DFT results

Task: estimate the r2SCAN+rVV10 result for lanthanum magnesium indium telluride (LaMgInTe3) (#63).
Answer: mean Bader charge (La) 1.72 e, mean Bader charge (Mg) 1.58 e, mean Bader charge (In) 0.57 e and mean Bader charge (Te) -1.29 e

Task: estimate the r²SCAN result for In4Ge (C2/m).
Answer: mean Bader basin volume (In) 25.8 Å³ and mean Bader basin volume (Ge) 22.6 Å³